VO$_3$H (space group #11); r²SCAN+rVV10 shifted to the HSE06 gap; refractive index at 42° from [001] at a wavelength of 589 nm 2.12; refractive index n$_b$ at 589 nm 2.26; index of refraction at 589 nm along a principal axis tilted 19° from a 2.39
V6GeSb (space group Pm-3); r²SCAN; color coordinate L* 82; CIE 1976 a* coordinate 0.00; b* coordinate in CIELAB colour space 2; chroma C* 2
SrNi(SO$_4$)$_2$ (space group #148); r²SCAN+U shifted to the HSE06 gap; lowest photon energy with direct absorption coefficient α$_{dir}$ ≥ 1 μm⁻¹ 6.04 eV; calculated onset energy in excess of the band gap E$_g$ 0.21 eV; lowest photon energy with direct absorption coefficient α$_{dir}$ ≥ 10 μm⁻¹ 6.11 eV; absorption coefficient at 589 nm from direct transitions 0.00 per μm; limiting efficiency of a 0.5-micrometre-thick solar cell based on the direct absorption spectrum 0.0 %
Sr$_5$InAl$_5$ (space group #187); r²SCAN; width of the hyperbolic frequency range 0.00 eV; mean ε2 over 800–2500 nm (interband only, no Drude term) 30
ScNb$_3$In$_2$C$_2$ (space group #156); r²SCAN; ε$_2$^inter(0.5 eV) 47; ε$_2$^inter(0.75 eV) 43; ε$_2$^inter(1 eV) 43; ε$_2$^inter(1.25 eV) 29; ε$_2$^inter(1.5 eV) 21; ε$_2$^inter(2 eV) 22
CoCr$_2$TiO$_6$ (space group #146); HSE06; calculated energy gap 3.6 eV
Pt$_2$SnSb (space group #51); r²SCAN; average Bader volume of Pt 21.6 Å^3; average Bader volume of Sn 18.6 Å^3; average Bader volume of Sb 20.4 Å^3
La$_2$RuCu$_3$Ga$_4$ (space group #115); r²SCAN; bulk resistivity times mean free path along the axis where the product is largest 35.8 ×10⁻¹⁶ Ω m²
RbCuRuF$_6$ (space group #15); r²SCAN; Cu–F nearest-neighbor distance 1.89 Å; Ru–F nearest-neighbor distance 1.96 Å; Rb–F nearest-neighbor distance 2.85 Å
Mo$_3$Mn$_8$Ir (space group #156); r²SCAN; magnetic moment 0.0 μB per atom
La$_2$PdPt (space group #38); r²SCAN; Pd–Pt nearest-neighbor distance 3.04 Å; La–Pt nearest-neighbor distance 3.06 Å; La–Pd nearest-neighbor distance 3.07 Å
Ca$_3$Al$_2$Sn$_4$ (space group #12); r²SCAN; plasma frequency 1.59 eV; rms electron group velocity at E$_F$ 4.16 ×10⁵ m/s; interconnect figure of merit ρλ 88.4 ×10⁻¹⁶ Ω m²; minimum plasma frequency 0.74 eV; maximum plasma energy ħω_p 1.90 eV; ρ$_{0λ}$ along the best axis 63.2 ×10⁻¹⁶ Ω m²